Computed values

## Eu2Zn4SiGe3 (Amm2)
BLYP+U+SOC results
net spin moment: 1.40 Bohr magnetons per atom

## SiSn (I213), (110) surface, 10.1 Å film, hydrogen-capped
r2SCAN+rVV10 results
remark: doubtful: it includes the strain energy of another functional's geometry
surface formation energy with respect to the bulk and H2 molecules: 0.422 J m⁻²

## (110) ScAgCuIn surface (F-43m), slab thickness = 9.2 Å
AM05 results
DOS near E_F (about ±0.2 eV): 0.596 states/eV per atom

## Yb3Si5 (P31m), In-for-Si substitution (3-fold site), 1 of 15 replaced
DFT (PBEsol) results
remark: doubtful
DOS near E_F (about ±0.4 eV): 3.228 states/eV per atom

## Rb2Li2Zn2TeS3 (C2)
MACE-MPA-0 (machine-learned potential) results
shear modulus (VRH average): 12.44 GPa
VRH-averaged elastic modulus E: 31.55 GPa
maximum phonon frequency at Γ (simulation cell): 391.8 1/cm
ΔH_mix relative to RbLiZnTe2 (I-4m2) and RbLiZnS2 (I-4m2): 19.48 meV/atom
Hill-averaged Poisson ratio: 0.269
longitudinal wave velocity of the polycrystalline aggregate: 3.322 km/s

## SrAg2SiTe4 (I222), Ga-for-Si substitution, 1 of 4 replaced
vdW-DF3-opt2 results
remark: doubtful: it includes the strain energy of another functional's geometry
substitution energy: -0.78 eV

## K2UF6 (P-62m), (10-10) surface, 11.3 Å film
HSE06 hybrid DFT results
max. atomic spin moment m_s: 1.679 μB

## MgPb2S3 (Immm), (100) surface, 7.9 Å film
DFT-LDA results
conduction band minimum below the vacuum level: 3.37 eV

## AgS2 (P2/c), neutral Li in an interstitial position, 24 atoms/cell
r2SCAN meta-GGA results
maximum atomic displacement in the host lattice: 0.224 angstrom

## (110) GaAlNAs surface (P222_1), slab thickness = 10.7 Å
DFT (PBEsol) results
calculated electronic band gap: 0.00 eV

## RaB2PbO6 (R-3), neutral vacant B site, 30 atoms/cell
DFT (PBEsol) results
net μ_spin per cell: 3 μB
max. atomic spin moment m_s: 0.917 μB

## ordered InTe0.25S0.75 (Pm), neutral vacant S site (site 2 of 3), 32 atoms/cell
HSE06 hybrid DFT results
calculated widest gap in the density of states around E_F: 1.021 eV
calculated ε(lowest unoccupied) − ε(highest occupied): 1.021 eV

## lanthanum tantalate (Cmc2_1), Pt-for-Ta substitution, 1 of 4 replaced
HSE06 hybrid DFT results
substitution energy: 10.31 eV

## 1T-VSe2 (P-3m1), Br substituting for Se, 1 in 18
PBEsol+DMFT results
largest long-lived d-shell local moment in the paramagnetic state: 0.768 μB
maximum equal-time d-shell moment: 2.004 μB

## Sc5Ag4Al (P4/mmm)
PET-MAD-S 1.6 (machine-learned potential) results
shear modulus (VRH average): 37.71 GPa
VRH-averaged elastic modulus E: 97.29 GPa
elastic constant C11: 106.3 GPa
elastic constant C12: 61.30 GPa
elastic constant C13: 63.25 GPa
elastic constant C33: 106.2 GPa

## Y6Ni6Al2Ga (Immm)
PET-OMat-S (machine-learned potential) results
formation energy from the elements: -0.56 eV atom⁻¹

## Ca2Ag5Zn5 (Pmmm), neutral vacant Ca site (next to 6 Ag and 12 Zn), 24 atoms/cell
HISS results
DOS near E_F (about ±0.4 eV): 0.354 states/eV per atom

## ThOHCl (R-3m)
MACE-MPA-0+D3(BJ) (machine-learned potential) results
shear modulus (VRH average): 32.58 GPa
VRH-averaged elastic modulus E: 83.22 GPa
elastic constant C11: 165.1 GPa
elastic constant C12: 57.18 GPa
elastic constant C13: 8.87 GPa
elastic constant C33: 107.7 GPa

## SiTe2 (P21/c), sheet, 1 layer
HSE06+D3 results
ionisation energy: 5.60 eV

## Ru5Ir2Ni3 (P3m1), Mo-for-Ru substitution (site 5 of 5), dopant: Mo, 20%
DFT (PBEsol) results
a-axis lattice constant: 2.685 angstrom
unit-cell parameter c: 20.78 angstrom
average of the 12 shortest interatomic distances from the doping site: 2.686 angstrom
relative change in mean atomic volume: 1.546 %

## (101) Sc3Ru2Au surface (P4/mmm), slab thickness = 12.3 Å
DFT (PBEsol) results
DOS near E_F (about ±0.2 eV): 0.535 states/eV per atom

## La5Zn4Al (P4/mmm)
DFT (PBEsol) results
bulk modulus B_0: 52 GPa

## (100) Fe4Co3Pd surface (I4/mmm), slab thickness = 7.7 Å
HISS results
E_vac − E_F: 4.41 eV

## HfPdZn2 (F-43m), neutral vacant Zn site (next to 4 Pd and 4 Zn), 32 atoms/cell
r2SCAN meta-GGA results
mean radial displacement of the defect's first coordination shell (positive outward): -0.041 angstrom
maximum atomic displacement in the host lattice: 0.048 angstrom